Relaxed structures from a DFT study of F on O's site next to Sc on Mg's site in MgO (Fm-3m)

They can include metastable forms and reference structures, such as a clean host or a free molecule. Learned potentials proposed many of the starting structures, and made any amorphous part.

A periodic cell (FMg79O79Sc, net moment 2 μB), relaxed in DD-r2SCAN (33.3% exact exchange):
160
Lattice="4.1658 8.3316 -8.3316 8.3316 8.3316 4.1658 8.3316 -8.3316 4.1658" pbc="T T T"
Mg 4.184 6.339 -6.268
O 6.293 6.282 -6.251
Mg 6.267 8.342 -6.251
O 8.336 2.085 -4.16
Mg 10.414 2.082 -4.16
O 12.491 2.083 -4.16
O 6.252 4.168 -4.172
Mg 8.348 4.167 -4.151
O 10.415 4.166 -4.156
Mg 12.491 4.168 -4.157
O 4.165 6.226 -4.187
Mg 6.25 6.244 -4.171
O 8.337 6.248 -4.166
Mg 10.42 6.253 -4.162
O 6.243 8.329 -4.169
Mg 8.331 8.331 -4.163
O 10.418 8.336 -4.169
Mg 12.497 8.341 -4.157
O 8.32 10.416 -4.176
Mg 10.399 10.418 -4.169
O 10.422 12.5 -4.172
Mg 4.125 4.13 -4.072
F 12.867 12.785 -2.45
Mg 6.249 -0.001 -2.081
O 8.337 -0.004 -2.084
Mg 10.41 0.002 -2.085
O 12.5 0.013 -2.087
O 2.064 2.077 -2.057
O 6.257 2.083 -2.07
Mg 8.334 2.08 -2.08
O 10.415 2.081 -2.082
Mg 12.498 2.086 -2.084
O 14.58 2.084 -2.085
O 4.157 4.164 -2.058
Mg 6.249 4.163 -2.077
O 8.331 4.164 -2.082
Mg 10.416 4.167 -2.081
O 12.499 4.165 -2.082
Mg 14.581 4.168 -2.084
O 6.237 6.239 -2.087
Mg 8.325 6.246 -2.085
O 10.407 6.241 -2.082
Mg 12.498 6.245 -2.08
O 14.586 6.248 -2.082
Mg 6.24 8.32 -2.086
O 8.303 8.308 -2.086
Mg 10.4 8.315 -2.079
O 12.489 8.28 -2.073
Mg 14.574 8.34 -2.079
O 10.283 10.341 -2.071
Mg 8.291 10.391 -2.08
O 14.647 10.448 -2.099
Mg 14.731 12.523 -2.091
Mg 4.159 2.06 -2.042
Sc 12.457 10.542 -2.043
Mg 10.321 12.463 -2.045
Mg 6.254 -2.077 -0.001
O 8.326 -2.077 -0.001
Mg 10.41 -2.096 0.004
O 2.085 0.002 0.002
Mg 4.171 -0.005 0.005
O 6.255 0.004 0.002
Mg 8.334 -0.004 -0.002
O 10.419 -0.008 -0.006
Mg 12.497 0.001 0.002
Mg 2.077 2.081 0.007
O 4.165 2.082 0.009
Mg 6.252 2.083 0.001
O 8.337 2.081 -0.006
Mg 10.421 2.081 -0.007
O 12.501 2.081 -0.007
Mg 14.578 2.082 -0.007
Mg 4.16 4.168 0.005
O 6.246 4.166 -0.003
Mg 8.334 4.169 -0.012
O 10.421 4.165 -0.009
Mg 12.505 4.167 -0.007
O 14.583 4.166 -0.007
Mg 16.658 4.166 -0.007
Mg 6.244 6.248 -0.004
O 8.327 6.248 -0.008
Mg 10.415 6.249 -0.004
O 12.501 6.242 0.004
O 16.667 6.247 0.001
Mg 18.75 6.245 -0.003
Mg 14.582 6.25 -0.003
Mg 8.324 8.33 -0.004
O 10.402 8.321 0.01
Mg 12.494 8.315 0.015
O 14.587 8.334 0
Mg 16.664 8.331 -0.001
O 18.745 8.33 0.003
Mg 10.379 10.411 0.034
Mg 14.584 10.416 0.018
O 10.334 -4.158 0.08
O 12.485 10.341 0.132
O 8.337 4.177 2.037
O 4.21 -4.155 2.083
Mg 6.255 -4.161 2.091
O 8.31 -4.163 2.107
Mg 10.387 -4.166 2.113
Mg 4.192 -2.06 2.083
O 6.257 -2.074 2.085
Mg 8.332 -2.077 2.088
O 10.414 -2.076 2.093
Mg 12.491 -2.084 2.089
O 4.179 0.01 2.084
Mg 6.258 0.007 2.084
O 8.337 0.002 2.08
Mg 10.414 -0.001 2.081
O 12.495 -0.007 2.077
Mg 4.167 2.085 2.081
O 6.251 2.09 2.078
Mg 8.339 2.077 2.056
O 10.428 2.081 2.063
Mg 12.506 2.08 2.073
O 14.573 2.077 2.078
O 4.166 4.167 2.08
Mg 6.238 4.168 2.065
Mg 10.442 4.17 2.056
O 12.516 4.165 2.066
Mg 14.581 4.167 2.075
O 16.64 4.166 2.084
O 6.246 6.247 2.077
O 10.419 6.249 2.073
Mg 12.504 6.249 2.083
O 18.766 6.227 2.08
Mg 8.334 6.27 2.058
O 14.585 6.251 2.08
Mg 16.659 6.25 2.082
O 8.326 8.337 2.076
Mg 10.415 8.329 2.085
O 12.5 8.31 2.108
Mg 8.343 4.192 4.015
O 8.351 2.117 4.099
Mg 10.445 2.095 4.137
O 10.473 4.168 4.109
Mg 12.524 4.169 4.142
O 8.334 6.281 4.123
Mg 8.333 8.342 4.149
O 10.409 -4.164 4.175
O 8.333 -2.081 4.167
Mg 10.411 -2.076 4.173
O 12.494 -2.081 4.168
O 10.414 0.012 4.169
Mg 12.497 -0.001 4.167
O 14.573 -0.006 4.165
O 12.514 2.08 4.156
Mg 14.577 2.077 4.167
O 16.636 2.077 4.18
O 14.581 4.167 4.165
Mg 16.636 4.166 4.189
O 12.512 6.25 4.166
Mg 10.428 6.251 4.154
Mg 12.496 -2.08 6.249
O 12.5 -0.002 6.25
Mg 14.579 -0.004 6.248
Mg 12.522 2.075 6.249
O 14.578 2.08 6.255
Mg 16.652 2.082 6.257

A periodic cell (FMg79O79Sc, charge +2), relaxed in r2SCAN:
160
Lattice="4.2038 8.4076 -8.4076 8.4076 8.4076 4.2038 8.4076 -8.4076 4.2038" pbc="T T T"
O 6.282 6.288 -6.304
Mg 4.203 6.428 -6.305
Mg 6.313 8.426 -6.305
O 8.408 8.408 -6.301
O 8.414 12.612 -6.297
O 8.404 2.106 -4.211
Mg 10.516 2.105 -4.201
O 6.274 4.199 -4.234
Mg 8.426 4.208 -4.193
O 10.513 4.205 -4.205
O 4.202 6.288 -4.226
Mg 6.306 6.316 -4.201
O 8.404 6.305 -4.207
Mg 10.509 6.297 -4.208
O 6.301 8.407 -4.206
Mg 8.398 8.407 -4.208
O 10.521 8.418 -4.192
O 8.41 10.514 -4.196
Mg 10.473 10.511 -4.239
O 12.611 10.535 -4.176
O 10.54 12.606 -4.172
O 12.612 14.696 -4.18
Mg 4.202 4.239 -4.077
Mg 6.307 -0.001 -2.093
O 8.406 0 -2.106
Mg 10.501 0.019 -2.102
O 12.611 0.024 -2.101
O 2.108 2.106 -2.105
Mg 4.202 2.097 -2.062
O 6.297 2.106 -2.106
Mg 8.413 2.104 -2.097
O 10.506 2.106 -2.105
Mg 12.611 2.111 -2.101
O 14.716 2.106 -2.098
O 4.202 4.203 -2.081
Mg 6.313 4.208 -2.083
O 8.4 4.204 -2.11
Mg 10.509 4.2 -2.102
O 12.611 4.202 -2.101
Mg 14.712 4.2 -2.101
O 6.298 6.303 -2.107
Mg 8.397 6.299 -2.103
O 10.51 6.305 -2.104
Mg 12.611 6.266 -2.101
O 14.711 6.305 -2.099
O 8.405 8.413 -2.104
Mg 10.453 8.356 -2.103
O 12.611 8.402 -2.101
Mg 14.769 8.356 -2.1
O 16.816 8.413 -2.099
Sc 12.611 10.393 -2.101
Mg 8.368 10.505 -2.103
O 10.536 10.535 -2.102
O 14.685 10.535 -2.101
Mg 10.382 12.646 -2.102
F 12.611 12.631 -2.101
Mg 14.839 12.646 -2.101
Mg 6.305 -2.099 0
O 8.413 -2.105 -0.006
Mg 10.506 -2.092 0.002
O 2.099 -0.001 0.005
Mg 4.203 0 0.006
O 6.305 0.002 0
Mg 8.407 0 -0.005
O 10.511 -0.001 -0.004
Mg 12.61 0.019 0.008
Mg 2.099 2.105 0.008
O 4.204 2.102 0.008
Mg 6.305 2.102 0
O 8.406 2.102 -0.007
Mg 10.511 2.105 -0.007
O 12.608 2.106 0.004
Mg 14.706 2.105 -0.002
Mg 4.202 4.206 0.011
O 6.305 4.205 0
Mg 8.408 4.206 -0.01
O 10.507 4.205 -0.003
Mg 12.61 4.2 0
O 14.709 4.205 0.002
Mg 16.795 4.208 -0.01
Mg 6.305 6.308 0
O 8.408 6.311 -0.006
Mg 10.504 6.297 0.001
O 12.608 6.305 -0.001
Mg 14.713 6.297 0.005
O 16.818 6.305 0.004
Mg 18.915 6.316 -0.002
Mg 8.398 8.407 0.002
O 10.52 8.418 -0.011
O 14.701 8.418 -0.011
Mg 16.823 8.407 0.005
O 18.921 8.407 0.003
Mg 10.473 10.511 0.036
O 12.61 10.535 -0.027
Mg 14.748 10.511 0.036
O 10.54 12.606 -0.031
Mg 12.61 8.356 0.057
O 4.224 -4.204 2.103
Mg 6.316 -4.201 2.103
O 8.415 -4.203 2.095
Mg 10.499 -4.2 2.122
Mg 4.222 -2.086 2.103
O 6.312 -2.097 2.103
Mg 8.409 -2.109 2.092
O 10.513 -2.103 2.099
Mg 12.61 -2.086 2.121
Mg 6.303 -0.001 2.094
O 8.41 0.006 2.101
Mg 10.513 -0.001 2.094
O 12.606 0 2.103
Mg 14.707 0 2.102
Mg 4.197 2.104 2.098
O 6.313 2.106 2.107
Mg 8.408 2.097 2.063
O 10.502 2.106 2.106
Mg 12.615 2.104 2.097
O 14.706 2.102 2.103
Mg 6.297 4.208 2.084
O 8.408 4.203 2.082
Mg 10.519 4.208 2.083
O 12.603 4.204 2.109
Mg 14.702 4.206 2.101
O 16.794 4.203 2.101
O 6.312 6.303 2.108
Mg 8.407 6.322 2.084
O 10.505 6.305 2.105
Mg 12.609 6.299 2.113
O 14.706 6.311 2.102
Mg 16.796 6.322 2.102
O 18.94 6.288 2.101
O 8.411 8.408 2.102
Mg 10.504 8.407 2.111
O 12.608 8.413 2.104
Mg 8.408 -0.051 4.148
Mg 8.408 4.239 4.078
Mg 8.408 -8.389 4.196
O 8.41 -6.302 4.201
Mg 8.408 -4.208 4.205
O 10.51 -4.202 4.208
O 8.41 -2.102 4.206
Mg 10.514 -2.111 4.204
O 12.61 -2.097 4.211
O 10.498 0.01 4.216
Mg 12.619 -0.001 4.202
O 14.713 0.002 4.204
Mg 10.545 2.103 4.169
O 12.606 2.106 4.212
Mg 14.713 2.102 4.204
O 16.819 2.106 4.196
O 10.478 4.199 4.236
Mg 12.629 4.208 4.196
O 14.713 4.205 4.204
Mg 16.796 4.208 4.212
Mg 10.511 6.316 4.203
O 12.605 6.303 4.211
Mg 12.621 -2.109 6.308
Mg 14.718 0 6.307
Mg 12.65 2.097 6.308
O 14.72 2.102 6.305
Mg 16.81 2.104 6.312

A periodic cell (FMg79O79Sc, charge +1, net moment 1 μB), relaxed in r2SCAN:
160
Lattice="4.2038 8.4076 -8.4076 8.4076 8.4076 4.2038 8.4076 -8.4076 4.2038" pbc="T T T"
Mg 4.202 6.291 -6.295
O 6.301 6.308 -6.313
Mg 6.319 8.408 -6.273
Sc 12.611 0 -4.182
O 8.41 2.103 -4.209
Mg 10.495 2.139 -4.202
Mg 4.203 4.201 -4.201
O 6.306 4.203 -4.203
Mg 8.402 4.21 -4.205
O 10.501 4.218 -4.208
Mg 12.61 4.245 -4.192
O 4.203 6.297 -4.195
Mg 6.302 6.303 -4.202
O 8.402 6.307 -4.208
Mg 10.504 6.313 -4.206
O 12.608 6.315 -4.201
O 6.309 8.408 -4.196
Mg 8.408 8.408 -4.207
O 10.506 8.408 -4.206
O 8.402 10.508 -4.208
Mg 10.504 10.502 -4.206
O 12.608 10.5 -4.201
O 10.501 12.597 -4.208
Mg 12.61 12.57 -4.192
Mg 6.314 0 -2.102
O 8.412 0 -2.108
Mg 10.493 0 -2.068
O 2.075 2.079 -2.099
Mg 4.22 2.113 -2.102
O 6.31 2.104 -2.103
Mg 8.407 2.103 -2.104
O 10.512 2.1 -2.108
Mg 12.61 2.117 -2.091
O 14.709 2.1 -2.109
O 4.202 4.2 -2.099
Mg 6.307 4.204 -2.103
O 8.409 4.205 -2.101
Mg 10.51 4.21 -2.1
O 12.609 4.218 -2.092
Mg 14.709 4.209 -2.099
O 6.309 6.307 -2.098
Mg 8.407 6.296 -2.115
O 10.504 6.311 -2.098
Mg 12.609 6.31 -2.097
O 14.71 6.307 -2.1
Mg 16.799 6.295 -2.103
O 8.408 8.408 -2.119
Mg 10.518 8.408 -2.115
O 12.607 8.408 -2.097
Mg 14.706 8.408 -2.105
O 16.793 8.408 -2.107
Mg 8.407 10.519 -2.115
O 10.504 10.504 -2.098
Mg 12.609 10.505 -2.097
O 14.71 10.508 -2.1
Mg 16.799 10.52 -2.103
Mg 10.51 12.605 -2.1
O 12.609 12.598 -2.092
Mg 14.709 12.606 -2.1
O 12.61 0 -2.02
Mg 8.408 8.408 -0.112
O 10.505 -4.207 0.004
Mg 6.309 -2.1 -0.002
O 8.409 -2.097 -0.006
Mg 10.511 -2.101 0.003
O 2.12 0 -0.033
Mg 4.226 0 0.007
O 6.307 0 -0.002
Mg 8.405 0 0.002
O 10.504 0 0.008
Mg 12.609 0 0.021
Mg 2.115 2.139 0.002
O 4.202 2.103 -0.005
Mg 6.309 2.1 -0.002
O 8.409 2.097 -0.006
Mg 10.511 2.101 0.003
O 12.611 2.111 0.009
Mg 14.709 2.105 0.002
Mg 4.208 4.21 0
O 6.308 4.206 0.002
Mg 8.408 4.187 -0.011
O 10.506 4.207 0.004
Mg 12.611 4.207 0.002
O 14.713 4.204 0.001
Mg 16.81 4.198 -0.001
Mg 6.307 6.302 -0.005
O 8.407 6.32 0.017
Mg 10.508 6.302 -0.003
O 12.606 6.311 0.008
Mg 14.712 6.303 0
O 16.817 6.304 -0.006
Mg 18.903 6.269 0.002
O 10.494 8.408 0.015
Mg 12.627 8.408 -0.011
O 14.714 8.408 -0.001
Mg 16.794 8.408 0.005
O 18.898 8.408 -0.033
Mg 10.508 10.514 -0.003
O 12.606 10.504 0.008
Mg 14.712 10.512 0
F 8.407 8.406 1.962
Mg 6.297 -4.182 2.1
O 8.407 -4.169 2.093
Mg 10.517 -4.182 2.101
Mg 4.203 -2.102 2.101
O 6.301 -2.096 2.098
Mg 8.407 -2.088 2.098
O 10.512 -2.096 2.104
Mg 12.613 -2.103 2.103
O 4.198 0 2.097
Mg 6.305 0 2.102
O 8.405 0 2.101
Mg 10.505 0 2.102
O 12.615 0 2.107
Mg 14.706 0 2.091
Mg 4.203 2.102 2.101
O 6.301 2.096 2.098
Mg 8.407 2.088 2.098
O 10.512 2.097 2.104
Mg 12.613 2.103 2.103
O 14.717 2.101 2.106
O 4.205 4.206 2.1
Mg 6.297 4.182 2.1
O 8.407 4.169 2.092
Mg 10.517 4.182 2.101
O 12.609 4.208 2.105
Mg 14.714 4.204 2.101
O 16.816 4.202 2.103
Mg 8.407 6.181 2.104
O 6.331 6.329 2.104
O 10.483 6.329 2.105
Mg 12.627 6.295 2.102
O 14.717 6.304 2.101
Mg 16.815 6.305 2.1
O 18.92 6.308 2.095
Mg 10.632 8.408 2.076
O 12.635 8.408 2.099
O 8.407 -6.203 4.194
O 10.516 -4.19 4.201
Mg 10.509 -2.095 4.204
O 12.618 -2.097 4.208
Mg 8.406 0 4.202
O 10.507 0 4.203
Mg 12.596 0 4.189
O 14.73 0 4.217
Mg 10.509 2.095 4.204
O 12.618 2.097 4.208
Mg 14.715 2.106 4.199
O 16.815 2.088 4.222
O 10.516 4.19 4.201
Mg 12.615 4.198 4.204
O 14.716 4.202 4.206
Mg 16.816 4.221 4.192
O 8.407 6.204 4.193
Mg 10.523 6.269 4.206
O 12.61 6.305 4.199
Mg 14.591 0 6.278
O 14.739 2.079 6.308
Mg 16.815 2.227 6.308
O 12.613 4.201 6.303

A periodic cell (FMg79O79Sc, net moment 2 μB), relaxed in r2SCAN:
160
Lattice="4.2038 8.4076 -8.4076 8.4076 8.4076 4.2038 8.4076 -8.4076 4.2038" pbc="T T T"
O 6.348 6.339 -6.307
Mg 4.222 6.406 -6.324
Mg 6.325 8.42 -6.308
O 8.412 2.104 -4.199
Mg 10.509 2.102 -4.199
O 12.606 2.102 -4.199
O 6.315 4.209 -4.204
Mg 8.426 4.206 -4.188
O 10.511 4.204 -4.195
Mg 12.606 4.206 -4.197
O 4.205 6.284 -4.227
Mg 6.308 6.303 -4.208
O 8.415 6.306 -4.204
Mg 10.516 6.31 -4.201
O 6.301 8.407 -4.207
Mg 8.408 8.408 -4.201
O 10.514 8.412 -4.207
Mg 12.611 8.416 -4.194
O 8.398 10.511 -4.213
Mg 10.496 10.514 -4.206
O 10.51 12.618 -4.216
Mg 4.173 4.168 -4.112
F 12.965 12.907 -2.451
Mg 6.306 -0.001 -2.1
O 8.413 -0.004 -2.103
Mg 10.504 0.004 -2.104
O 12.614 0.016 -2.106
O 2.084 2.096 -2.078
Mg 4.197 2.077 -2.063
O 6.313 2.102 -2.091
Mg 8.409 2.1 -2.1
O 10.51 2.101 -2.101
Mg 12.612 2.106 -2.104
O 14.714 2.104 -2.104
O 4.197 4.201 -2.079
Mg 6.308 4.202 -2.095
O 8.408 4.202 -2.099
Mg 10.512 4.205 -2.099
O 12.613 4.203 -2.101
Mg 14.713 4.206 -2.104
O 6.295 6.297 -2.105
Mg 8.401 6.303 -2.103
O 10.503 6.297 -2.101
Mg 12.611 6.301 -2.099
O 14.718 6.305 -2.101
Mg 6.298 8.396 -2.104
O 8.38 8.384 -2.104
Mg 10.495 8.389 -2.097
O 12.601 8.356 -2.089
Mg 14.706 8.415 -2.098
O 10.383 10.431 -2.086
Mg 8.369 10.485 -2.099
O 14.776 10.542 -2.118
Sc 12.573 10.631 -2.064
Mg 10.418 12.576 -2.074
Mg 14.859 12.637 -2.106
Mg 6.311 -2.097 -0.001
O 8.404 -2.098 -0.003
Mg 10.507 -2.115 0.001
O 2.104 0.002 0.002
Mg 4.209 -0.005 0.005
O 6.312 0.003 0.002
Mg 8.411 -0.004 -0.002
O 10.514 -0.007 -0.007
Mg 12.612 0.003 0.003
Mg 2.096 2.1 0.006
O 4.204 2.1 0.008
Mg 6.309 2.101 0
O 8.413 2.1 -0.005
Mg 10.515 2.1 -0.006
O 12.615 2.1 -0.006
Mg 14.712 2.101 -0.007
Mg 4.198 4.205 0.004
O 6.303 4.204 -0.003
Mg 8.41 4.207 -0.01
O 10.516 4.203 -0.007
Mg 12.619 4.205 -0.005
O 14.716 4.204 -0.006
Mg 16.808 4.204 -0.009
Mg 6.301 6.305 -0.003
O 8.402 6.305 -0.006
Mg 10.51 6.305 -0.002
O 12.615 6.298 0.005
Mg 14.715 6.307 -0.003
O 16.818 6.305 0.001
Mg 18.92 6.304 -0.005
Mg 8.4 8.405 -0.004
O 10.496 8.394 0.011
Mg 12.607 8.389 0.015
O 14.72 8.41 -0.001
Mg 16.815 8.407 -0.001
O 18.915 8.408 0.002
Mg 10.475 10.501 0.033
Mg 14.715 10.512 0.016
O 10.443 -4.199 0.066
O 12.595 10.432 0.127
O 4.246 -4.194 2.103
Mg 6.312 -4.199 2.109
O 8.389 -4.202 2.122
Mg 10.485 -4.205 2.128
Mg 4.23 -2.079 2.103
O 6.314 -2.094 2.103
Mg 8.409 -2.097 2.106
O 10.51 -2.097 2.109
Mg 12.606 -2.103 2.107
O 4.217 0.011 2.103
Mg 6.315 0.007 2.103
O 8.413 0.002 2.099
Mg 10.509 -0.001 2.1
O 12.609 -0.006 2.097
Mg 4.206 2.104 2.1
O 6.309 2.108 2.097
Mg 8.415 2.096 2.076
O 10.522 2.1 2.084
Mg 12.62 2.099 2.093
O 14.707 2.096 2.097
Mg 6.294 4.207 2.083
O 8.412 4.214 2.06
Mg 10.535 4.207 2.078
O 12.629 4.203 2.087
Mg 14.714 4.205 2.095
O 16.794 4.202 2.102
O 6.303 6.306 2.094
Mg 8.409 6.326 2.078
O 10.514 6.305 2.094
Mg 12.618 6.305 2.103
O 14.718 6.307 2.099
Mg 16.811 6.307 2.1
O 18.939 6.284 2.098
O 8.402 8.413 2.095
Mg 10.51 8.404 2.105
O 12.614 8.385 2.127
O 8.428 2.135 4.141
Mg 8.413 4.229 4.06
O 10.504 -4.203 4.211
O 8.409 -2.1 4.204
Mg 10.506 -2.096 4.21
O 12.607 -2.1 4.205
O 10.509 0.011 4.207
Mg 12.611 -0.001 4.205
O 14.706 -0.005 4.203
Mg 10.538 2.113 4.177
O 12.626 2.1 4.195
Mg 14.71 2.097 4.205
O 16.79 2.097 4.217
O 10.561 4.206 4.155
Mg 12.636 4.207 4.182
O 14.715 4.205 4.203
Mg 16.791 4.203 4.224
O 8.409 6.338 4.163
Mg 10.522 6.308 4.194
O 12.625 6.306 4.205
O 12.609 -4.202 6.301
Mg 12.609 -2.098 6.305
O 12.613 -0.001 6.307
Mg 14.711 -0.003 6.304
Mg 12.636 2.094 6.306
O 14.711 2.099 6.311
Mg 16.804 2.101 6.313
Mg 16.816 0.011 8.389
